Simulation summary

amorphous oxide with a metal composition of In:Ga:Zn = 1:4:1, O vacancy holding one H (charge 0; as H on metal; the missing O was bonded to 2 Ga; nearest metals Ga at 1.7 Å, Ga at 2.1 Å, Ga at 2.7 Å, Zn at 2.8 Å and Zn at 3.1 Å)
functional: HSE06 hybrid DFT
remark: not checked against measurements; a learned potential made the glass; it may ionize in a larger cell
E(q) − [E(q+1) + E(q−1)]/2 (positive means charge state q is never stable): 0.82 eV